Zr4GeP2 (P21/m), neutral Zr antisite on the Ge site, supercell of 28 atoms / r2SCAN / DOS near EF (about ±0.4 eV): 0.534 states/eV per atom
Ta3WMo (C2/m), (010) slab, slab thickness = 4.5 Å / PBEsol / DOS near EF (about ±0.2 eV): 1.272 states/eV per atom
La2SnO (P4/nmm), (001) slab, slab thickness = 9.2 Å / SOGGA / DOS near EF (about ±0.2 eV): 0.248 states/eV per atom
FeCoNi4 (Pmm2), neutral Co vacancy, pure-element reservoirs, 36-atom supercell / PBEsol / E_f: 1.76 eV
Sn4S3SeTe4 (P3m1), Al substituting for Sn (site 1 of 4), 1 in 12 / rVV10 / DOS near EF (about ±0.4 eV): 0.503 states/eV per atom
Ti2TaFe (P4/mmm) / r2SCAN / lattice parameter a: 2.971 Å / c-axis length: 6.863 Å / density: 9.117 g/cm³ / average nearest-neighbour interatomic distance: 2.638 Å / minimum interatomic distance: 2.555 Å
CaAg2GeF8 (Cmmm) / PBEsol / cell volume per atom: 15.6 Å^3/atom
Sr2GeO4 (Fddd) / r2SCAN / heat of formation: -2.76 eV per atom